[DFT-HSE06] an O vacancy in amorphous In-Zn oxide (In:Zn = 1:5), mean over sites, Fermi level at the conduction band minimum, against ½O2 (remark: a learned potential made the glass; not checked against measurements): formation energy (charge +2) = 2.72 eV
[RPBE//rev-vdW-DF2] Ru(CH3C(CH)C(CH2)CH3)(CO)3 adsorbed on Ru(10-15) (remark: the same calculation in rev-vdW-DF2 missed its lab check): formation energy (against Ru(s), CH4(g), H2O(g) and H2(g)) = 9.95 eV
[r²SCAN+rVV10//rev-vdW-DF2] Rh(C2H5)F5 adsorbed on Rh(111) (remark: the same calculation in rev-vdW-DF2 missed its lab check; the energy of spin polarization is rev-vdW-DF2's; some starts fell apart, so it may be short-lived; the slab's lower magnetic state isn't used): formation energy (against Rh(s), CH4(g), HF(g) and H2(g)) = 2.73 eV
[DD-PBE0] interstitial H₂ molecule in amorphous In-Ga-Zn oxide (In:Ga:Zn = 2:3:1), mean over sites beside voids, Fermi level at the conduction band minimum, against H2 gas (remark: a learned potential made the glass; not checked against measurements): formation energy (charge 0, where H2 stays whole) = 0.25 eV
[rev-vdW-DF2] adsorbed CH₃CCHC(CH₃)O on Co/Si-terminated CoSi(100) (remark: this method missed its lab check): formation energy (against CH4(g), H2O(g) and H2(g)) = 3.99 eV
[r²SCAN+rVV10//rev-vdW-DF2] Mo(CH2CCH2)Cp(CO)2 adsorbed on Mo(321) (remark: the same calculation in rev-vdW-DF2 missed its lab check): formation energy (against Mo(s), CH4(g), H2O(g) and H2(g)) = 8.00 eV
[DFT-HSE06] O interstitial close to the Si(110)/SiO₂ interface, 0.7 Å into the Si from interface 1, bonded to 2 Si at charge 0, Fermi level at the VBM of Si, against O2 molecules (remark: one site in one model; not checked against measurements): formation energy (charge 0) = -2.92 eV
[r²SCAN+rVV10//rev-vdW-DF2] Ni(tmeda) adsorbed on Si-terminated NiSi2(111), tmeda: tetramethylethylenediamine (remark: the same calculation in rev-vdW-DF2 missed its lab check): formation energy (against Ni(s), CH4(g), NH3(g) and H2(g)) = 4.38 eV
[HISS] V_O near the Al₂O₃/Si(001) interface, 2.8 Å into the amorphous Al2O3 from interface 1, the upper (001) face of Si against Al2O3, at a site bonded to 3 Al, Fermi level at the VBM of Si, against O2 molecules (remark: one site in one model; not checked against measurements): formation energy (charge 0) = 6.95 eV
[HSE06 (relaxed in HSE06)] self-trapped holes (a peroxide at charge +2) in amorphous In-Ga-Zn oxide (In:Ga:Zn = 10:1:1), on atoms within a few Å of an O site at the top of the valence band, originally bonded to Zn at 1.91 Å, In at 2.09 Å, In at 2.11 Å, Fermi level at the conduction band minimum, against the perfect film (remark: a learned potential made the glass; not checked against measurements, and a related check on crystals missed; one site in one model): formation energy (charge +2) = 2.28 eV
[HISS] amorphous InGaZnO₄ containing an F_i defect, at a site where it rests at charge -1 as a fluoride ion, with F bonded to Zn at 1.96 Å, Ga at 2.00 Å, Fermi level at the conduction band minimum, against ½F2 (remark: a learned potential made the glass; not checked against measurements; one site in one model): formation energy (charge -1) = -4.00 eV
[r²SCAN+rVV10//rev-vdW-DF2] SiCl₃/HfSi(210) adsorption system (Si-terminated surface, crystal axes chosen so that b < c < a) (remark: the same calculation in rev-vdW-DF2 missed its lab check): formation energy (against HCl(g), SiH4(g) and H2(g)) = -4.30 eV
[DFT-r2SCAN] O vacancy near the amorphous Al₂O₃/amorphous InGa₃Zn₂O₈ interface, 1.1 Å into the amorphous InGa3Zn2O8 from interface 1, at a site bonded to 2 Ga + 1 In, Fermi level at the VBM of amorphous InGa3Zn2O8, against O2 molecules (remark: one site in one model; a lower structure may be missing; not checked against measurements): formation energy (charge +2) = -0.75 eV
[DFT-r2SCAN] N on O's site in amorphous In-Ga-Zn oxide (In:Ga:Zn = 5:1:6), at an O site originally bonded to Zn at 1.90 Å, Zn at 1.93 Å, In at 2.09 Å, Fermi level at the conduction band minimum, against ½N2 and ½O2 (remark: a learned potential made the glass; not checked against measurements, and a related check on crystals missed; one site in one model): formation energy (charge +1) = 5.21 eV, formation energy (charge -1) = 4.24 eV
[HISS] N_O defect in a-In-Zn-O (In/Zn = 1/2), at an O site originally bonded to Zn at 2.02 Å, Zn at 2.04 Å, In at 2.09 Å, In at 2.16 Å, Fermi level at the conduction band minimum, against ½N2 and ½O2 (remark: a learned potential made the glass; not checked against measurements, and a related check on crystals missed; a single hole may be bound too weakly; one site in one model): formation energy (charge 0) = 4.92 eV
[RPBE//rev-vdW-DF2] CH2 adsorbed on Si-terminated IrSi(011) (axes b < a < c) (remark: the same calculation in rev-vdW-DF2 missed its lab check): formation energy (against CH4(g) and H2(g)) = 1.16 eV
[optB88-vdW//rev-vdW-DF2] cyclo[CCH2CH2CHCHCH2CH2CH] adsorbed on Ir(111) precovered with 3.9 C per nm², 1.03 nm² cell (remark: the same calculation in rev-vdW-DF2 missed its lab check on clean surfaces; the layer rearranges into a higher form than its reference, and a lower one may exist; the search may have missed a lower arrangement of the layer): formation energy (against CH4(g) and H2(g)) = 6.98 eV, change in adsorption energy from the clean surface (positive if weaker) = 0.68 eV
[HISS] hafnium at an interstitial site near the junction of monoclinic-phase HfO₂(001) and amorphous SiO₂, 1.1 Å into the amorphous SiO2 from interface 2, bonded to 5 O at charge +4, bonded to 6 O at charge -2, Fermi level at the VBM of monoclinic HfO2, against hcp Hf (remark: one site in one model; includes a wider rearrangement of the stack; the defect moves or rebonds away from this site; a hybrid's energy for a metal is a doubtful reference; not checked against measurements): formation energy (charge +3) = -12.82 eV, formation energy (charge +2) = -9.72 eV, formation energy (charge +1) = -4.42 eV, formation energy (charge 0) = -0.07 eV, formation energy (charge -1) = 6.44 eV, formation energy (charge -2) = 12.70 eV
[rev-vdW-DF2] C₂H₅ adspecies on the Si termination of Mo₃Si(110) (remark: this method missed its lab check): formation energy (against CH4(g) and H2(g)) = 0.76 eV
[optB88-vdW//rev-vdW-DF2] Al(N(CH3)2) adsorbed on Al-terminated θ-CuAl2(001) precovered with 13.7 O per nm², 1.46 nm² cell (remark: the same calculation in rev-vdW-DF2 missed its lab check on clean surfaces; the surface itself rearranges; the layer rearranges into a lower form than its reference; may include a further rebuilding of the surface): formation energy (against Al(s), CH4(g), NH3(g) and H2(g)) = 0.06 eV, change in adsorption energy from the clean surface (positive if weaker) = -0.74 eV
[rev-vdW-DF2] SiBrCl adsorbed on Si-terminated ZrSi2(021) (axes c < a < b) (remark: this method missed its lab check; some starts fell apart, so it may be short-lived): formation energy (against HCl(g), SiH4(g), HBr(g) and H2(g)) = -2.57 eV
[DD-PBE0] Cl_O defect in a-Ga-Zn-O (Ga/Zn = 1/2), at an O site originally bonded to Zn at 1.90 Å, Zn at 1.92 Å, Zn at 1.95 Å, Zn at 2.04 Å, Fermi level at the conduction band minimum, against ½Cl2 and ½O2 (remark: a learned potential made the glass; not checked against measurements; one site in one model): formation energy (charge -1) = 2.15 eV
[rev-vdW-DF2] AlH(N(CH₃)₃) adsorption on Al/Sc-terminated Al₃Sc(111) (remark: this method missed its lab check): formation energy (against Al(s), CH4(g), NH3(g) and H2(g)) = 1.47 eV
[RPBE//rev-vdW-DF2] Ni(NO) on Ni-terminated δ-Ni₂Si(100), indexed with b < a < c (remark: the same calculation in rev-vdW-DF2 missed its lab check): formation energy (against Ni(s), NH3(g), H2O(g) and H2(g)) = 2.17 eV